Computed values

hexagonal TaB2 by AM05 → calculated band gap 0.00 eV; vs measured: band gap = 0 eV (metallic, no gap)
monoclinic Ga2O3(001) surface, 5.7-Å-thick slab by DFT-PBE → electron affinity 5.47 eV; vs measured: Ga2O3 (C2/m): electron affinity = 4 eV (approximate)
Sc3InN4(010) surface in C2/m, No. 12, 4.8-Å-thick slab by DFT-PBE → work function 3.74 eV
La4BiSb3 in Pm-3m, Sn substituting for Bi, 1 in 4 by DFT-PBE → lattice constant a 6.565 Å, mean distance from the doped site to its 6 nearest neighbours 3.277 Å, change in volume per atom -0.312 %